First-principles data

wurtzite cadmium sulphide in P63mc, ruthenium incorporated on the cadmium sublattice by r2SCAN+rVV10 (remark: this charge state isn't settled) => Ru–S nearest-neighbour bond length for charge 0 2.43 Å, magnitude of the Ru displacement from its lattice site for defect charge 0 0.02 Å